Simulation summary

| crystal | symmetry | system | method | result |
|---|---|---|---|---|
| orthorhombic AgInS2 | - | wavelength: 193, thickness: 2000, diameter: 50, bias: 3, gap: HSE06, bands: hse06 | AMSET (on HSE06's bands) | μ_e in the photodiode 307.5 cm² V⁻¹ s⁻¹; photodiode hole mobility μ_h 19.8 cm² V⁻¹ s⁻¹ |
| Sc4S3 | I-43d | (411) slab | DFT (r2SCAN) | E_surf 1.10 J/m² |
| CuSe2 | Pnnm | - | r2SCAN with the coupling to phonons | Sommerfeld coefficient γ (r2SCAN, SOC-corrected where applicable) 4.78 mJ/(mol K²) |
| La4SbTe2 | I-42d | - | r2SCAN+rVV10 | difference in reflectivity between polarization directions at a wavelength of 633 nm 4 points; CIELAB a* − b* 31.7 |
| Na2PtC2 | P-3m1 | - | r2SCAN+rVV10 | density 4.97 g/cm3; E_coh per atom 4.85 eV per atom |
| HfNb2Mo | Immm | (114) slab | DFT (r2SCAN) | work function 3.88 eV |
| In2VO5 | Pnma | - | r2SCAN+U | min. optical phonon freq. (Γ point) 72 cm⁻¹ |
| Pb4Hf3TeO13 | R3m | - | DD-RSH-CAM with spin-orbit coupling | calculated energy by which the lowest direct gap exceeds the band gap with the DD-RSH-CAM functional 0.89 eV |
| MgBeTe2 | I-42d | - | hybrid DFT (HSE06) | calculated minimum direct energy gap 2.86 eV; calculated electronic band gap E_g with SOC included 2.57 eV |
| Cd3BeSe4 | I-42m | - | hybrid DFT (HSE06) | calculated bandgap energy 2.03 eV |
| Fe8Si | I4/mmm | - | DFT (r2SCAN) | formation energy per atom -0.04 eV per atom |
| Ho4CdS7 | Cm | - | at 0 K, r2SCAN | max. clamped EO coefficient r_ij 1.83 pm/V; maximum clamped n³r/ε (ε along the applied field) 1.47 pm/V; constant-strain EO figure of merit n³r in the most favorable direction 30.5 pm/V |
| Ti(SeO3)2 | P21/c | gap: HSE06, wavelength: 589, thickness: 500 | an independent-particle absorption spectrum (r2SCAN, shifted to HSE06's gap) | calculated energy of the absorption threshold above the fundamental gap 0.15 eV; n(589 nm) 2.10; birefringence at a wavelength of 589 nm 0.209 |
| NaAs | P2_1/c | - | DFT (r2SCAN) | bulk modulus K 28 GPa |
| ZrFe6Ga6 | Immm | - | r2SCAN+DMFT at 600 K with a fixed double counting, paramagnetic, from the conductivity under 0.5 eV | effective plasma frequency ω_p from the DMFT optical spectral weight below 0.5 eV 3.85 eV |
| MgNi2O4 | I41/amd | - | r2SCAN+U | magnetic moment per atom 0.29 μB per atom |